ScInSe₃ in P6₃/mmc by r2SCAN+rVV10 → reciprocal of the direction-averaged inverse hole effective mass 0.149 m₀